{"compound": "MoGe2", "space_group": "Pnma", "method": "DFT (r2SCAN)", "electronic density of states near the Fermi level (within about 0.4 eV) [states/eV per atom]": 0.126}
{"compound": "TiTaNb4N6 (titanium tantalum niobium nitride)", "space_group": "P3m1", "system": "+4.5% shear strain between [0001] and [1-100]", "method": "rev-vdW-DF2", "electronic density of states near the Fermi level (within about 0.4 eV) [states/eV per atom]": 0.284}
{"compound": "TiWAlC (titanium tungsten aluminum carbide)", "space_group": "P-3m1", "method": "DFT (r2SCAN)", "electronic density of states near the Fermi level (within about 0.4 eV) [states/eV per atom]": 0.336}
{"compound": "TaNb2MoCo8 intermetallic", "space_group": "P3m1", "method": "DFT (PBE)", "electronic density of states near the Fermi level (within about 0.4 eV) [states/eV per atom]": 1.489, "spin polarisation of the electronic states near the Fermi level [%]": -11.81, "maximum spin magnetic moment on a single atom [μB]": 1.161}
{"compound": "ZrNi4As2 (zirconium nickel arsenide)", "space_group": "P4_2/mnm", "system": "-2% biaxial strain in the (001) plane", "method": "DFT (LDA)", "electronic density of states near the Fermi level (within about 0.4 eV) [states/eV per atom]": 0.692}
{"compound": "NbW2MoSe8 (niobium tungsten molybdenum selenide)", "space_group": "Pmm2", "system": "+2% uniaxial strain along [001]", "method": "GFN1-xTB (tight binding)", "remark": "doubtful: the average over energy may be far from the value at the Fermi level itself, and can even change the other way", "electronic density of states near the Fermi level (within about 0.4 eV) [states/eV per atom]": 0.299}
{"compound": "PbTaCSn", "space_group": "P3m1", "method": "r2SCAN+rVV10", "electronic density of states near the Fermi level (within about 0.4 eV) [states/eV per atom]": 0.501}
{"compound": "VW3Ge4Si4", "space_group": "Imm2", "method": "DFT (PBE)", "electronic density of states near the Fermi level (within about 0.4 eV) [states/eV per atom]": 0.289}
{"compound": "Pd2NCl", "space_group": "P42", "system": "on the lattice of Pd2NBr", "method": "DFT (PBE)", "electronic density of states near the Fermi level (within about 0.4 eV) [states/eV per atom]": 0.568}
{"compound": "TiTaNb5N7 (titanium tantalum niobium nitride)", "space_group": "I4mm", "system": "at 2 GPa", "method": "DFT (PBEsol)", "electronic density of states near the Fermi level (within about 0.4 eV) [states/eV per atom]": 0.444}
{"compound": "PdNiSi2 (palladium nickel silicide)", "space_group": "P2_1/m", "method": "DFT (PBEsol)", "electronic density of states near the Fermi level (within about 0.4 eV) [states/eV per atom]": 0.284}
{"compound": "Al6N5P", "space_group": "P3m1", "method": "DFT (PBEsol)", "electronic density of states near the Fermi level (within about 0.4 eV) [states/eV per atom]": 0.079}